Calculated properties

At the DFT (LDA) level, Cu2PtMn [#123] shows a D(E) averaged from about 0.2 eV below to about 0.2 eV above E_F of 0.449 states/eV per atom, a Fermi velocity averaged over the Fermi surface of 4.257 10⁵ m/s, a spin polarization around the Fermi energy of -31.06 %, a largest local magnetic moment (spin contribution) of 3.716 μ_B, a magnetocrystalline anisotropy energy (positive for an easy axis) of -0.327 meV/atom and a K_u of -4.203 MJ/m³.

According to PBEsol+SOC, Ir3Co [#221] (+1.2% equibiaxial strain in (001)) has a computed energy gap of 0.00 eV.

According to PET-OMAD-S (machine-learned potential), Li8Ge [#139] has an E_form of -0.14 eV per atom.

At the OFR2 level, AlGaAu2Y [#129] shows a D(E) averaged from about 0.2 eV below to about 0.2 eV above E_F of 0.466 states/eV per atom.

According to DFT-HSE06, Zn2Cd5Se2Te5 [#160] (+2.4% uniaxial deformation along [0001]) has a computed energy gap of 0.93 eV.

At the PBEsol+SOC level, Fe2P2O7 [#14] shows a largest local magnetic moment (spin contribution) of 3.605 μ_B and a largest orbital moment magnitude on any atom of 0.112 μ_B.

At the PET-MAD-S 1.6+D3(BJ) (machine-learned potential) level, Ag2ScAsS4 [#10] shows an average volume per atom of 19.0 A^3/atom.

According to BLYP+D3(BJ), C8H8N2O2 [C2/c] (at 4.5 GPa) has an electron effective mass of 1.51 m0.

According to DFT-r2SCAN, Al4Co3Pt [#123] (+1.5% uniaxial deformation along [110]) has an avg. transverse strain ε_T of -0.405 %.

According to DFT (LDA), hexagonal FeGe [#191] (+2.4% uniaxial deformation along [11-20]) has a D(E) averaged from about 0.2 eV below to about 0.2 eV above E_F of 0.929 states/eV per atom, a spin polarization around the Fermi energy of -64.30 % and a largest local magnetic moment (spin contribution) of 1.387 μ_B. Experiment gives unstrained FeGe (hexagonal, P6/mmm) an ordered moment of 1.7 μB (for Fe, neutron diffraction).

According to DFT-PBEsol, InPt5Co4 [#123] has a net magnetic moment μ of 0.92 μB per atom.

At the PET-OMat-S (machine-learned potential) level, Ga5FeRu4 [#123] (remark: without LO-TO splitting) shows a top zone-centre optical mode of 220 1/cm.

According to DFT-PBEsol, HfO2 [#31] (remark: doubtful) has a hole conductivity effective mass (directional harmonic mean) of 3.301 m0.

According to PET-OMat-S (machine-learned potential), SnCd4Se2Te3 [#166] has an average volume per atom of 27.6 A^3/atom.

At the DFT-r2SCAN level, AuAg2SnBi [P3m1] (on the lattice of AuIn2SnBi) shows a D(E) averaged from about 0.2 eV below to about 0.2 eV above E_F of 0.437 states/eV per atom.

According to DFT-PBEsol, Ta2BaO6 [#12] has a computed minimum direct band gap of 4.004 eV. In the lab, Ta2BaO6 (tetragonal, P4/mbm) shows a band gap of 3.8 eV.

At the DFT (LDA) level, Al2InGaN4 [#12] (fixed ScInAl2N4 cell) shows a computed minimum direct band gap of 1.596 eV.

At the DFT-PBEsol level, In2Co4Y2La [#12] shows an E_form of -0.23 eV per atom.

At the rev-vdW-DF2 level, Hf3SnSe7Te [P3m1] (+2.4% biaxial strain in the (0001) plane) shows a strain energy of 10.53 meV/atom and a mean in-plane normal stress in the tension-positive convention of 2.709 GPa.

At the RPA@PBEsol level, Rh2Al2Si [P-3m1] (remark: doubtful: it includes the strain energy of another functional's geometry) shows an E_form of -0.77 eV per atom.

At the HSEsol level, RhLiSi2 [#11] (fixed MgRhSi2 cell) shows a D(E) averaged from about 0.2 eV below to about 0.2 eV above E_F of 0.254 states/eV per atom.

At the DFT-r2SCAN level, Mo5NbTi4 [#123] shows an average volume per atom of 15.9 A^3/atom.

At the r²SCAN+rVV10 level, Ni2RuTi2Si5 [#123] shows an average volume per atom of 12.6 A^3/atom.

According to DFT (LDA), Fe6ZrGe4Si2 [#191] (remark: doubtful: it includes the strain energy of another functional's geometry) has an E_form of -0.50 eV per atom.

At the DFT-PBEsol level, CuNpSe2 [#14] shows a net magnetic moment μ of 1.00 μB per atom.

At the r²SCAN-L level, AlPt2Si [#11] shows a D(E) averaged from about 0.2 eV below to about 0.2 eV above E_F of 0.219 states/eV per atom.

According to DFT-r2SCAN, Pd2CoFe [#156] has a computed energy gap of 0.00 eV.

According to DFT-r2SCAN, AlCuTe2 [#122] has an average volume per atom of 27.4 A^3/atom.

According to DFT-PBEsol, Nb3HfO6 [#148] (remark: doubtful) has an electron effective mass of 2.43 m0.

At the B1WC level, C7H5P [#7] shows a computed minimum direct band gap of 4.315 eV.

At the r²SCAN+D3(BJ) level, Ga3Al5N8 [P1] (P1 order with 58% unlike pairs) shows a computed minimum direct band gap of 3.980 eV.

At the DFT-HSE06 level, AlIrLu [#189] (-3.6% equibiaxial strain in (0001)) (remark: without LO-TO splitting) shows a top zone-centre optical mode of 380 1/cm.